DFT results

compound	symmetry	system	functional	remark	γ_surf [J/m^2]
rhombohedral intermetallic Au3Cu (11-20) surface	R-3m	8.5 Å slab	r²SCAN+SOC	doubtful: it includes the strain energy of another functional's geometry	1.23